Computed values

- HfSn3Se3S5 in Cm: GGA-PBE (remark: doubtful: it includes the strain energy of another functional's geometry) energy of mixing from Sn4Se3S5 and Hf4Se3S5 in the Cm structure 32.24 meV/atom